Simulation summary

[r²SCAN+rVV10] orthorhombic LiZnCl3 [#36]: closest Zn–Cl contact distance = 2.21 Å, closest Li–Cl contact distance = 2.45 Å
[r²SCAN+rVV10] tetragonal SrEuI2F2 [#99]: closest Sr–F contact distance = 2.49 Å, closest Eu–F contact distance = 2.51 Å, closest Eu–I contact distance = 3.36 Å, closest Sr–I contact distance = 3.39 Å
[r²SCAN] tetragonal MnAu4 [#87]: smallest gold–gold separation d_min = 2.85 Å, closest Mn–Au contact distance = 2.86 Å
[r²SCAN+rVV10] monoclinic TiIrSe4 [#12]: closest Ir–Se contact distance = 2.50 Å, closest Ti–Se contact distance = 2.53 Å
[r²SCAN] orthorhombic Mg2SnGeN4 [#31]: closest Ge–N contact distance = 1.86 Å, closest Mg–N contact distance = 2.05 Å, closest Sn–N contact distance = 2.05 Å
[r²SCAN] KSbO3-type La3Ir3O11: closest Ir–O contact distance = 1.98 Å, closest La–O contact distance = 2.33 Å
[r²SCAN+U+rVV10] rhombohedral Co3TeO8 [#166]: closest Co–O contact distance = 1.87 Å, closest Te–O contact distance = 1.94 Å
[r²SCAN+rVV10] tetragonal BaIrGa [#129]: closest Ir–Ga contact distance = 2.52 Å, closest Ba–Ir contact distance = 3.29 Å
[r²SCAN] CoSi3P3 [P21]: closest Co–Si contact distance = 2.19 Å, closest Co–P contact distance = 2.21 Å, closest Si–P contact distance = 2.24 Å
[r²SCAN+rVV10] monoclinic BiMoS [#12]: closest Mo–S contact distance = 2.35 Å, closest Bi–Mo contact distance = 2.96 Å
[r²SCAN] rhombohedral GaVO2 [#166]: closest V–O contact distance = 1.99 Å, closest Ga–O contact distance = 2.06 Å
[r²SCAN+rVV10] Ag2P2O5F2 [C2/c]: closest P–O contact distance = 1.49 Å, closest P–F contact distance = 1.56 Å, closest Ag–O contact distance = 2.38 Å
[r²SCAN+rVV10] orthorhombic VTe3 [#63]: closest V–Te contact distance = 2.69 Å
[r²SCAN] monoclinic CsTbP4O12 [#4]: closest P–O contact distance = 1.47 Å, closest Tb–O contact distance = 2.30 Å, closest Cs–O contact distance = 2.99 Å
[r²SCAN] rock-salt tin monophosphide [#225]: closest Sn–P contact distance = 2.78 Å
[r²SCAN+U] Fe2TiO5 [C2/c]: closest Fe–O contact distance = 1.89 Å, closest Ti–O contact distance = 1.95 Å